{"formula": "2H-moly disulfide", "case": "N_S-Nb_Mo, 2H polytype, at the measured lattice, charge 0", "xc": "r2SCAN meta-GGA", "remark": "such values missed their lab check, which had only other elements", "initial-state S 2p BE shift vs. the perfect crystal (avg. of 2 atoms, 4.0 Å from defect center) [eV]": -0.12, "Mo 3d initial-state CLS (binding-energy scale, perfect-crystal reference) of one atom at a distance of 4.1 Å from the defect centre [eV]": -0.09}